Computed values

We ran G0W0@ωB97X-D3(BJ)//ωB97X-D3(BJ) on gaseous GaCl(OH2) (name: aquachlorogallium) (remark: not checked against measurements) and found that its binding energy of occupied level 8, counted from the highest, with levels of like energy grouped is 26.1 eV, its binding energy of occupied level 9, counted from the highest, with levels of like energy grouped is 26.4 eV and its binding energy of occupied level 10, counted from the highest, with levels of like energy grouped is 33.2 eV.
We ran r2SCAN on a Ga atom (bonded to 4 O; 3.23 Å from the defect) at interstitial H (charge -1; as H on metal; nearest metals In at 1.8 Å, Zn at 2.5 Å, Ga at 2.9 Å, In at 3.1 Å and Ga at 3.1 Å) in a-InGaZnO4 obtained at a quenching rate of 3 K ps⁻¹ (remark: not checked against measurements; a learned potential made the glass; usually not the lowest form at this charge; includes a lasting rearrangement of the glass; without the cell's charged background, about 0.2 eV higher per unit of positive charge; with the core hole its sign may differ) and found that its Ga 1s XPS binding energy shift (initial-state approximation) referenced to the mean of all Ga sites in the defect-free film is 0.02 eV and its ΔEB(Ga 1s, initial state) with respect to the same site in the defect-free cell is -0.04 eV.
We ran G0W0@ωB97X-D3(BJ)//ωB97X-D3(BJ) on gaseous Sn(CH2SiMe3)Cl3 (name: trichloro(trimethylsilylmethyl)tin) and found that its binding energy of occupied level 1, counted from the highest, with levels of like energy grouped is 10.7 eV.
When NH2 on Ru(0001) with 6.9 preadsorbed Cl atoms per nm² (slab cell with a surface area of 1.02 nm²) is calculated with rev-vdW-DF2 (remark: this method missed its lab check on clean surfaces), the reaction energy of formation from gaseous NH3 and gaseous H2 is -0.14 eV and the ΔΔE_ads vs. clean surface (positive = weaker binding) is 0.60 eV.
We ran PBEsol on the solute Ge on the (111) surface of Cu (space group Fm-3m, No. 225) (surface: unreconstructed (557), step type: A, terrace width: 12.4 Å, step length per Ge: 7.6 Å, substitution site: step-foot Cu (top layer)) and found that its height h above the ideal (unrelaxed) step edge is -1.87 Å, its signed horizontal distance from the ideal, unrelaxed step edge (downhill positive) is 1.59 Å and its closest Ge-Cu contact is 2.46 Å.
We ran r2SCAN+rVV10 on the etch step (*Ge)(*GeH)2Ge(OH) + HF(g) → (*Ge)(*GeH)GeF(OH) + *GeH2 (HF breaking the Ge-Ge chain bond) on Ge(110) with a single hydrogen atom chemisorbed on each first-layer germanium atom (A_cell = 1.36 nm²) and found that its Ge-F distance at the transition state (a bond that the reaction forms) is 2.08 Å, its Ge-H distance at the transition state (a bond that the reaction forms) is 1.70 Å, its fluorine–hydrogen separation in the transition state for the bond that breaks is 1.33 Å, its TS bond distance of the Ge–Ge bond cleaved in the reaction is 2.99 Å and its lower limit on the imaginary-mode frequency νi at the saddle point is 771 cm-1.
We ran RPBE on r2SCAN geometries on the recoil ejection of WF2 from the surface of initially clean W(110) surface with F at a coverage of 7.1 × 10¹⁴ cm⁻² (kick along the outward normal to the group WF2 as a whole with ligands that it shared with its neighbours, which has 10 W-W and 3 F-W bonds to the surface and whose W lies 1.55 Å below the highest atom, 0.85 nm² cell at 0 K) (remark: the same calculation in r2SCAN missed its lab check on differences between elements' cohesive energies) and found that its rigid separation energy of neutral WF2 from the surface (no atoms relaxed) is 10.75 eV.
When the reaction PtF6* → PtF5* + F* on Si-terminated PtSi(011) (axes b < a < c) precovered with 5.1 F per nm² (slab cell with a surface area of 1.58 nm²) is calculated with harmonic transition-state theory on r2SCAN+rVV10//rev-vdW-DF2 (remark: the same calculation in rev-vdW-DF2 missed its lab check on clean surfaces' barriers; the barrier may be too high, as the path starts above the reactants' lowest state; the surface itself rearranges; the layer rearranges into a higher form than its reference, and a lower one may exist; a lower path, on which other bonds change too, may exist; any barrier to entering the layer is left out; may be too fast, as any rise to the separated fragments isn't counted; further bonds break past the saddle), the log10 of the reactive sticking coefficient at 300 °C, neglecting site blocking by the layer is 0.0.
When an O atom (bonded to 4 Zn; 2.88 Å from the defect) at an O vacancy holding two H (charge 0; as two H on metals; the missing O was bonded to 1 Ga and 3 Zn; nearest metals Ga at 1.8 Å, Zn at 2.0 Å, Zn at 2.7 Å, Zn at 2.8 Å and Zn at 3.1 Å) in amorphous Ga-Zn oxide (Ga:Zn = 1:5) is calculated with r2SCAN (remark: such values missed their lab check; a learned potential made the glass), the nuclear quadrupole coupling constant C_Q of ¹⁷O is -2.94 MHz and the quadrupolar asymmetry is 0.88.
We ran r2SCAN on r2SCAN+rVV10 geometries on hexagonal 2H-WSe2 (P63/mmc) with Se sites 1.56% occupied by Cl (5.0×10²⁰ dopants/cm³) (non-SOC calculation, bulk layered phase, ordered array of charge-neutral dopants, undoped lattice constants from r2SCAN+rVV10) (remark: the same calculation in HSE06 missed its lab check) and found that its optical effective mass of the conduction electrons is 0.600 m0 and its bare plasma energy is 1.08 eV.
We ran G0W0@ωB97X-D3(BJ)//ωB97X-D3(BJ) on gaseous Sr(OH) (name: hydroxostrontium) (remark: not checked against measurements) and found that its binding energy of occupied level 1, counted from the highest, with levels of like energy grouped is 5.4 eV, its binding energy of occupied level 2, counted from the highest, with levels of like energy grouped is 9.8 eV, its binding energy of occupied level 3, counted from the highest, with levels of like energy grouped is 14.4 eV and its binding energy of occupied level 4, counted from the highest, with levels of like energy grouped is 27.9 eV.
When the band of the Ru-C stretch of CH bonded to two C and Ru (mixed with the antisymmetric Hf-O stretch of O bonded to three Hf and Ru; symmetric Hf-O stretch of O bonded to two Hf and Ru; one mode per cell) at the reacting site after the step O-H* + RuCp2 → O-Ru(C5H5)* + CpH on hydroxylated monoclinic HfO2(-111), with 2.3 terminal OH and 2.3 bridging OH per nm² (1.3 nm² cell) is calculated with PBEsol (remark: the product may have lower forms), the mean internuclear distance r of the bonds taking part in the stretch is 2.128 Å.
We ran rev-vdW-DF2 on the reaction SiH3CH3* → CH3* + SiH3* on Si-terminated Mo3Si(110) precovered with 5.9 I per nm² (1.35 nm² cell) (remark: not checked against measurements; an adsorbed state may be short-lived) and found that its reaction energy at infinite separation of the adsorbed species is 1.27 eV.
When Rh on Ti's site in tetragonal PbTiO3 (space group P4mm) is calculated with r2SCAN (remark: the spin is unsure), the number of singly occupied orbitals in the +2 charge state is 3, the number of singly occupied orbitals in the +1 charge state is 2, the number of singly occupied orbitals in the 0 charge state is 1, the number of singly occupied orbitals in the -1 charge state is 0.0, the on-site magnetic moment of Rh in the +2 charge state, integrated over the PAW sphere is 1.21 Bohr magnetons and the on-site magnetic moment of Rh in the +1 charge state, integrated over the PAW sphere is 0.97 Bohr magnetons.
We ran one-shot HSE06 on r2SCAN+rVV10 orbitals and geometries on a freestanding (001)-oriented monoclinic Hf0.5Zr0.5O2 (P21/c) thin film with a thickness of 6 cation layers (Hf and Zr in alternate planes, 2×1 cell, bare, doped with 1 La for Hf and 1 F for O per 53 Å² cell, dopants in the outermost cation layer at the face with the lower vacuum level before doping) (remark: the same calculation in r2SCAN+rVV10 missed its lab check) and found that its segregation energy relative to the film center (negative if favorable) is -2.349 eV per La.
When an O atom (bonded to 2 Ga and 1 Zn at 1.82 to 1.91 Å) in Ga-Zn-O in the amorphous phase (Ga:Zn at. ratio 1:1) (pristine structure from quench run 5) is calculated with HSE06 on r2SCAN geometries (remark: such values missed their lab check; a learned potential made the glass), the nuclear quadrupole coupling constant C_Q of ¹⁷O is 5.29 MHz.
We ran r2SCAN on the B_{Si}–S_{C} center in 4H-CSi (most stable geometry for each charge state) (remark: not checked against measurements) and found that its minimum principal component of the elastic dipole tensor for q = 0 (positive = expansive) is 3.0 eV, its intermediate eigenvalue of the elastic dipole tensor in charge state 0 (positive for lattice expansion) is 4.2 eV and its maximum eigenvalue of the elastic dipole tensor Pij for q = 0 (positive = expansive) is 6.8 eV.
We ran r2SCAN-D4//ωB97X-D3(BJ) on the reactant complex of the gas-phase abstraction Ru(MeCp)2 + OH → Ru(cyclo[C(CH2)CHCHCHCH])(MeCp) + H2O (total electron spin 1/2) (remark: not checked against measurements) and found that its enthalpy at 298 K with respect to the infinitely separated reactants is -23.1 kJ mol⁻¹.
When the clean IrO2(110) surface with an adsorbed Cu_6 cluster (most stable configuration found, no reaction with the surface) is calculated with RPBE (remark: the same calculation in r2SCAN+rVV10 missed its lab check; the thin slab distorts), the E_f/atom, referenced to the bulk metal is 0.33 eV, the average binding energy per atom of the supported cluster, free-atom reference (positive = bound) is 2.71 eV, the binding energy relative to separate adsorbed clusters of 4 and 2 atoms (positive if bound) is -0.13 eV and the binding energy relative to separate adsorbed clusters of 3 and 3 atoms (positive if bound) is 0.50 eV.
When the point defect Au_{i} in O4SnZn2 (space group P4122, No. 91) (chemical potentials referenced to the elemental phases) is calculated with r2SCAN with HSE06 band edges (remark: a lower state may be missing; not checked against measurements), the formation energy (EF = Eg/2) is 3.02 eV and the q minimizing the formation energy E_f(q) at EF = Eg/2 above the VBM is 1 e.
When the band of the symmetric C-H stretch of CH3 bonded to N (5 modes per cell) at the reacting site after the step La-O-H* + Hf(NMe2)4 → La-O-Hf(NMe2)3* + HNMe2 (earlier: LaCp3 binds at O-H and loses Cp as CpH, then H2O replaces the grafted group's Cp with OH, releasing CpH (twice)) on hydroxylated (101) face of α-cristobalite SiO2 with 4.9 OH nm⁻² present as single silanols (1.6 nm² per periodic cell) is calculated with rev-vdW-DF2 (remark: other bonds also changed, which the equation doesn't show; the product may have lower forms), the mean internuclear distance r of the bonds taking part in the stretch is 1.110 Å.
When oxygen-deficient brookite TiO2 with 1 O vacancy and 2 Ti-site In per 16 f.u. (most stable arrangement identified, cell fully relaxed at 0 GPa) is calculated with PBEsol (remark: the same calculation in r2SCAN+rVV10 missed its lab check; the rutile cell can't hold a distortion that may lower it; these methods wrongly put other TiO2 phases below rutile; the brookite cell's phonons weren't tested), the total energy referenced to the rutile polymorph is -30.1 meV per formula unit.
We ran ωB97M-V/SMD//B3LYP-D4 on the first activated complex in the rupture of the Si–N linkage of Si(OH)3-NHSiF3 (cluster representing silicon nitride) by H2O with the participation of H3PO4 in the aqueous phase (3 further explicit waters, etchant at 1 mol/L, associative path; at this point: Si-O forms and H transfer) and found that its WBI of the Si–N bond to the leaving group is 0.49, its IAO charge on the central Si atom is 1.85 e, its IAO charge on the leaving N is -1.10 e and its Wiberg bond order of the Si–O bond being formed is 0.41.
When the gas-phase ligand-exchange reaction Si(OCH3)4 + AlCl3 → SiCl(OCH3)3 + Al(CH3O)Cl2 is calculated with ωB97X-D3(BJ), the r(Si–Cl) for the bond formed in the first product is 2.06 Å, the BO_Mayer(Si–Cl) of the new bond in product 1 is 1.11, the q_Si (Hirshfeld, product 1) is 0.51 e, the new Al–O bond length in the second product is 1.67 Å, the Al–O Mayer bond order in the second product (new bond) is 1.25 and the q_Hirshfeld(Al) in product 2 is 0.60 e.
We ran HISS on a near-interface Ge vacancy, SiO2 on relaxed (001) Si0.25Ge0.75 (in the Si0.25Ge0.75, 2.1 Å away from interface 2, site bonded to 2 germanium and 2 silicon atoms) (remark: one site in one model; the carrier is trapped on other atoms nearby; not converged with the cell's size; the same calculation in HSE06 missed its lab check) and found that its thermodynamic charge transition level ε(0/-1) referenced to the Si0.25Ge0.75 valence band maximum is 0.25 eV and its thermodynamic charge transition level ε(-1/-2) referenced to the Si0.25Ge0.75 valence band maximum is 0.80 eV.
We ran rev-vdW-DF2 on r2SCAN+rVV10 geometries on the reaction Ti-O + NH3 → Ti-NH2 + H-O of one molecule with one Ti-O bond in TiSi2O6 (amorphous) (scission of a representative 1.79 Å bond, with 5 O around the attacked titanium and 2 Ti subtending 120° at the leaving oxygen) (remark: the same calculation in r2SCAN+rVV10 missed its lab check on reaction energies; a learned potential made the glass; other bonds change too; the search is unsure in glasses with a metal; the attacked bond doesn't fully break) and found that its energy of reaction from the separated gas molecule and glass, negative when energetically favored is 0.45 eV.
When the splitting of surface-bound Si2H6 into 2 surface-bound SiH3 fragments on rhodium(211) with a pre-existing chlorine coverage of 5.6 atoms per nm² (slab cell with a surface area of 1.07 nm²) is calculated with RPBE//rev-vdW-DF2 (remark: an adsorbed state may be short-lived; the path may rise further; only an estimate, as no saddle converged), the reverse reaction barrier with respect to separately adsorbed products is 3.03 eV.
We ran PBEsol on r2SCAN+rVV10 geometries on a substrate-free Hf0.5Zr0.5O2 film with a thickness of 6 cation layers, cut parallel to the (100) plane of the polar Pca21 crystal (c as polar axis, alternating Hf and Zr planes, 1×2 cell, no passivation, 1 Mg for Hf with 1 O vacancy per cell of 51 Å², dopants in the sub-surface cation layer at the face lower in vacuum level before doping) (remark: the same calculation in r2SCAN+rVV10 missed its lab check; the doped film is only metastable with the dopants in the middle; includes a rearrangement of a face with the dopants in the middle) and found that its magnesium segregation energy relative to the mid-slab position, negative values favorable is -0.610 eV per Mg.
We ran r2SCAN+rVV10 on an Hf3≡O• dangling bond near the a-HfO2/1L MoS2 interface (1.8 Å into the amorphous HfO2 from interface 1, total charge 0, reaction: O-H → bare O + H on a nearby anion) (remark: one path at one site in one model; not checked against measurements) and found that its energy barrier from the initial state to the transition state is 0.69 eV, its energy of the transition state relative to the final state is 1.12 eV and its ΔE = E_final − E_initial is -0.43 eV.
When an adlayer of ZrCp on Al-terminated D023-ZrAl3(110) (2.45 nm² cell) is calculated with r2SCAN+rVV10//rev-vdW-DF2 (remark: not checked against measurements), the adsorbate formation energy averaged over the layer, 0.4 nm⁻², with chemical potentials set by Zr(s), CH4(g) and H2(g) is 3.96 eV, the adsorbate formation energy averaged over the layer, 0.8 nm⁻², with chemical potentials set by Zr(s), CH4(g) and H2(g) is 3.94 eV, the adsorbate formation energy averaged over the layer, 1.6 nm⁻², with chemical potentials set by Zr(s), CH4(g) and H2(g) is 3.95 eV, the adsorbate formation energy averaged over the layer, 2.0 nm⁻², with chemical potentials set by Zr(s), CH4(g) and H2(g) is 3.96 eV, the adsorbate formation energy averaged over the layer, 2.9 nm⁻², with chemical potentials set by Zr(s), CH4(g) and H2(g) is 4.09 eV and the adsorbate formation energy averaged over the layer, 3.3 nm⁻², with chemical potentials set by Zr(s), CH4(g) and H2(g) is 4.23 eV.
We ran r2SCAN+rVV10 on one He atom in As2Se3 (amorphous) (at the bottleneck of one simulation cell, centered 2.08 Å from the nearest atom of the unperturbed glass, shortest guest–host contact He···Se 2.61 Å) (remark: not checked against measurements; a learned potential made the glass; a lower path may be missing) and found that its permeation activation energy EP (maximum along the most favorable pathway through the glass, measured from the free gas) is 0.51 eV, its Ea for diffusion (highest transition state on the easiest route through the glass vs. the most stable site) is 0.48 eV and its zero-point energy correction to the permeation barrier is 0.04 eV.
We ran HISS on interstitial-type O defect near the boundary of non-crystalline Al2O3 on non-crystalline InGaZn4O7 (0.7 Å into the amorphous Al2O3 from interface 1, bonded to 1 Al + 3 Zn at charge +1, bonded to 1 Al + 1 Ga + 1 Zn at charge -2, Fermi level at the VBM of amorphous InGaZn4O7, against O2 molecules) (remark: one site in one model; the defect moves or rebonds away from this site; not converged with the cell's size; not checked against measurements) and found that its E_f (q = 0) is 1.12 eV.